Simulation summary

Nb2CuSi2(100) (space group Immm), 7.3 Å thin film; r2SCAN; density of states within about 0.2 eV of the Fermi level: 0.672 states/eV per atom